[r²SCAN+D3(BJ)-ATM] Pd2CuAl (I4/mmm), (100) surface, 6.0 Å film (remark: doubtful): near-Fermi-level density of states (DOS, window half-width ≈ 0.2 eV) = 0.262 states/eV per atom
[HSEsol] Ag8In (I4/mmm), (100) surface, 8.7 Å film: near-Fermi-level density of states (DOS, window half-width ≈ 0.2 eV) = 0.272 states/eV per atom